Computed values

formula & case & theory & remark & result \\
\hline
N dangling bond (backed by two Si) near the interface of Si3N4 on GaN(1-100) & at a depth of 1.5 Å in amorphous Si$_{3}$N$_{4}$ from interface 1 & HISS & one site in one model; the same calculation in HSE06 missed its lab check & E(+1/0) − E$_{V}$, with E$_{V}$ of GaN 1.86 eV; E(0/-1) − E$_{V}$, with E$_{V}$ of GaN 2.69 eV \\
a Ga vacancy near the interface of pseudomorphic Al0.5Ga0.5N on GaN(0001) & 1.0 Å into the Al0.5Ga0.5N from interface 2, the N face, (000-1), of GaN against Al0.5Ga0.5N, at a site bonded to 4 N & HISS & one site in one model; the defect moves or rebonds away from this site; the same calculation in HSE06 missed its lab check & E(+4/+3) − E$_{V}$, with E$_{V}$ of GaN 0.38 eV; E(+3/0) − E$_{V}$, with E$_{V}$ of GaN 0.86 eV \\
near-interface V_Ga for SiO$_{2}$ on polar-face GaN & 5.9 Å into the GaN from interface 1 (Ga-face (0001) GaN against SiO$_{2}$), site bonded to 4 N & hybrid DFT (HSE06) & one site in one model; this method missed its lab check & E(0/-1) − E$_{V}$, with E$_{V}$ of GaN 1.30 eV; (0/-1) charge transition level below the CBM of GaN 1.91 eV; (0/-1) charge transition level above the a-SiO$_{2}$ VBM 2.32 eV; thermodynamic transition level (0/-1), energy below the conduction band minimum of amorphous SiO$_{2}$ 5.15 eV \\
interface-adjacent O interstitial in the Al$_{2}$SiO$_{5}$/GaN(0001) heterostructure & 5.4 Å into the GaN from interface 2, the N face, (000-1), of GaN against Al2SiO5, bonded to 4 Ga at charge +2, bonded to 3 Ga at charge -2 & DFT (r2SCAN) & one site in one model; one charge is only metastable; the same calculation in HSE06 missed its lab check & E(0/-1) − E$_{V}$, with E$_{V}$ of GaN 2.75 eV \\
N at the O site near the GaN(0001) interface with Al$_{2}$O$_{3}$ on top & a-Al$_{2}$O$_{3}$/GaN(0001) Ga-face, interface 1, 4.7 Å into the a-Al$_{2}$O$_{3}$, site bonded to 3 Al & TASK & one site in one model; one charge is only metastable; the glass itself may hold the carrier; the same calculation in HSE06 missed its lab check & E(+1/0) − E$_{V}$, with E$_{V}$ of GaN -0.41 eV \\